| compound | symmetry | theory | shear elastic modulus [GPa] | Young modulus [GPa] | experimental value |
|---|---|---|---|---|---|
| Co4Ni16OsPt19 | I4 | r²SCAN | 97 | 256 | - |
| Bi2O2Te | I4/mmm | r2SCAN+D4 | 38 | 99 | - |
| CdMn12Al7Si11O44(AsO4) | P1 | r2SCAN+U | 82 | 211 | - |
| TaNb2Ga2C2 | P-3m1 | r²SCAN | 98 | 250 | - |
| InSe2 | C2/m | r2SCAN+rVV10 | 15 | 39 | - |
| Al4TaN5 | P3m1 | r²SCAN | 134 | 338 | - |
| Co2MnN3 | Cc | r²SCAN | 54 | 145 | - |
| Ni8Zn3Ga3Sn10 | R3m | r²SCAN | 41 | 110 | - |
| CsNb16C8P4Se8 | P-6m2 | r²SCAN | 30 | 76 | - |
| LiInO2 | Pnma | r2SCAN+rVV10 | 63 | 163 | - |
| NaCaSn3GeAs4 | R-3m | r2SCAN+rVV10 | 25 | 62 | - |
| Li17MnTiTa17O36 | Cm | r²SCAN | 111 | 276 | - |
| BiCdO2Cl | P21/m | r2SCAN+D4 | 20 | 55 | - |
| Ti2Ge | P4/nmm | r²SCAN | 57 | 150 | - |
| Tc5CoIr2 | Amm2 | r²SCAN | 185 | 465 | - |
| Zr6RuSb2 | P-62m | r²SCAN | 61 | 156 | - |
| LiRh5In4 | C2/m | GGA-PBEsol | 71 | 185 | - |
| Ti2BO | Cmcm | r²SCAN | 160 | 385 | - |
| CsMg4Ga5Te12 | P1 | r²SCAN | 14 | 35 | - |
| Fe10BeZn | P4/mmm | r²SCAN | 50 | 136 | - |
| pseudobrookite MgTi2O5 | - | r2SCAN+U | 80 | 208 | Young's modulus = 250 GPa (298 K) |
| Ti8N7 | P-1 | r²SCAN | 167 | 414 | - |
| AlCr2O6 | P42/mnm | r²SCAN | 124 | 316 | - |
| K2BiPaO6 | Fm-3m | GGA-PBEsol | 72 | 182 | - |